Ga2PSb (P3m1) (P3m1 order with 38% unlike pairs) was studied in PBEsol, where its volume equals 24 Å³/atom.